When KPbVO5 (potassium lead vanadium oxide) [C2/c] is calculated with r²SCAN shifted to the HSE06 gap, the onset of direct absorption at 1 per μm is 2.90 eV, the computed onset above band gap is 0.23 eV, the onset of direct absorption at 10 per μm is 3.77 eV, the direct absorption at 589 nm is 0.00 per μm and the efficiency of an ideal solar cell 0.5 μm thick by direct absorption is 5.0 %.